Simulation summary

hexagonal V5Ge3 (P63/mcm); r²SCAN+rVV10; shear modulus: 92 GPa; Young's modulus: 222 GPa
chalcopyrite SnMgSb2; r²SCAN+rVV10; volume: 34.3 Å³ per atom
monoclinic In2Ag2Te3S (C2), temperature: 600, bands: hse06, carriers: electrons, doping: 19; strained cells' levels (r²SCAN, without spin-orbit coupling); electrons' deformation potential: 5.0 eV
NaBi2FeO6 (P21); r²SCAN+U (remark: with spin-orbit coupling); energy above competing phases: 43 meV/atom
Ti2ZnB2 (P-6m2); r2SCAN; volume: 11.9 Å³ per atom
AsTe2 (C2/m); r²SCAN+rVV10, harmonic; lowest optical phonon at Γ (negative if imaginary) by r2SCAN: -36 cm⁻¹; highest phonon at Γ without the LO shift by r2SCAN: 178 cm⁻¹; lowest phonon among the waves that double the cell (negative if imaginary) by r2SCAN: -10 cm⁻¹; most imaginary phonon (negative, or 0 if there is none) by r2SCAN: -36 cm⁻¹; top of the phonon spectrum by r2SCAN: 192 cm⁻¹
orthorhombic Ta2Ge (Pnma); r2SCAN; density: 14.27 g/cm³; energy above competing phases: 6 meV/atom; cohesive energy: 6.98 eV/atom; states at Fermi level: 0.33 per eV per atom
triclinic Tl3GeTe3 (P-1); r²SCAN+rVV10; net magnetic moment: 0.00 μB per atom
AgIn2SbTe2 (I-4m2); r2SCAN; calculated least direct gap: 0.09 eV
ScTaC2 (R-3m); Eliashberg theory (on r²SCAN's linear response, with PBEsol's spin-orbit correction); Sommerfeld coefficient γ in r2SCAN, with any correction for spin-orbit coupling: 1.66 mJ/(mol K²); superconducting temperature by anisotropic Eliashberg theory in r2SCAN, with any correction for spin-orbit coupling: 0.0 K; electron-phonon coupling λ: 0.26; superconducting temperature by isotropic Eliashberg theory: 0.0 K; product of λ and the phonons' mean square energy in r2SCAN, with any correction for spin-orbit coupling: 608 meV²; logarithmic mean energy of the phonons that couple in r2SCAN, with any correction for spin-orbit coupling: 32.5 meV
monoclinic Sn2Zn2SbP3 (C2); r²SCAN+rVV10; lattice thermal conductivity along a at 300 K by the Boltzmann equation in r2SCAN: 17.92 W/(m K); lattice thermal conductivity along b at 300 K by the Boltzmann equation in r2SCAN: 17.60 W/(m K); lattice thermal conductivity along c at 300 K by the Boltzmann equation in r2SCAN: 20.07 W/(m K); free path beyond which half of the heat is carried at 300 K by the Boltzmann equation in r2SCAN: 231.9 nm; mean lattice thermal conductivity with one isotope of each element at 300 K by the Boltzmann equation in r2SCAN: 19.84 W/(m K); share of the heat-carrying phonons' scattering that is by four-phonon collisions at 300 K by the Boltzmann equation in r2SCAN: 14.0 %
FeCo6 (R-3); a learned potential, quasi-harmonic to first order, on a structure that the potential relaxed and DFT didn't; mean linear thermal expansion at 300 K by a learned potential: 11.9 10⁻⁶/K; mean linear thermal expansion from 300 to 1000 K by a learned potential: 12.5 10⁻⁶/K; mean Grüneisen parameter at 300 K by a learned potential: 2.02; thermal pressure coefficient at 300 K by a learned potential: 7.08 MPa/K; thermal expansion along a at 300 K by a learned potential: 11.8 10⁻⁶/K; thermal expansion along b at 300 K by a learned potential: 11.8 10⁻⁶/K